Simulation summary

## Al$_{4}$CoPt$_{3}$ (R3)
PBEsol+SOC results
density of states within about 0.4 eV of the Fermi level: 0.539 states/eV per atom

## nitinol (P4/nmm)
DFT-HSE06 results
density of states within about 0.4 eV of the Fermi level: 0.749 states/eV per atom

## C$_{2}$NiPd$_{5}$ (C2)
r2SCAN+rVV10 results
density of states within about 0.4 eV of the Fermi level: 0.414 states/eV per atom

## BaP$_{2}$Pd$_{2}$Sr (P-3m1), substitutional sulfur impurity at the phosphorus site ($\mathrm{S_{P}}$), substitution level 1/8
DFT-PBEsol results
remark: doubtful
density of states within about 0.4 eV of the Fermi level: 0.523 states/eV per atom

## AlLaZn (P4/nmm), substitutional yttrium impurity at the lanthanum site ($\mathrm{Y_{La}}$), Y doping level: 12.5%
DFT-HSE06 results
density of states within about 0.4 eV of the Fermi level: 0.614 states/eV per atom

## B$_{4}$CoFe$_{6}$Mn (Cmm2)
WC results
density of states within about 0.4 eV of the Fermi level: 0.799 states/eV per atom
spin polarisation near the Fermi level: -17.33 %
largest spin moment on one atom: 2.112 μB

## InRh$_{7}$ (Fm-3m)
DFT-r2SCAN results
density of states within about 0.4 eV of the Fermi level: 1.026 states/eV per atom

## Cr3Si-type Mo$_{3}$Sn, substitutional sodium impurity at the tin site ($\mathrm{Na_{Sn}}$), substitution level 1/8
optB88-vdW results
density of states within about 0.4 eV of the Fermi level: 0.571 states/eV per atom